DFT results

At the DFT-PBEsol level, K2TiTeO6 in No. 225 (in the unit cell of K2HfTeO6) (remark: doubtful) shows an εs of 158.0.
At the HSE12+SOC level, TiVGe in No. 139 shows a density of states within about 0.2 eV of the Fermi energy of 0.394 states/eV per atom.
At the DFT-PBEsol level, MgAuCu2 in No. 139 shows a K0 of 124 GPa.
According to DFT-PBEsol, NaRb2TlF6 in No. 148 (-2.25% biaxial strain parallel to (0001)) has a volume of 16.8 Å^3/atom.
According to DFT-r2SCAN, Li2GeMoN4 in No. 82 (-1% biaxial strain parallel to (001)) has a theoretical energy gap of 1.97 eV.
At the SevenNet-0 (machine-learned potential) level, SrCaCoAl in Cm shows an ω_max(Γ) of the simulation cell of 296.4 1/cm.
At the DFT (LDA) level, WIr3O8 in No. 148 shows a formation energy per atom of -1.46 eV per atom.
At the r2SCAN+rVV10+SOC level, HfMoPtS6 in No. 156 shows a theoretical energy gap of 0.00 eV.
At the rSCAN level, Li3LuAs2 in No. 12 shows a theoretical energy gap of 0.44 eV.
According to rSCAN, Pt2CuZn in No. 25 (remark: doubtful: it includes the strain energy of another functional's geometry) has a formation energy per atom of -0.32 eV per atom.
According to DFT-HSE06, Al2SbAs in P4/mmm (+2.4% uniaxial strain along [110], other dimensions held) has a theoretical energy gap of 0.00 eV.
According to GW (G0W0 from HSE06), zincblende MgSe (+2.25% biaxial strain parallel to (111), zero out-of-plane strain) has a theoretical energy gap of 4.33 eV. In the lab, unstrained MgSe (zincblende, F-43m) shows a band gap of 4.0 eV.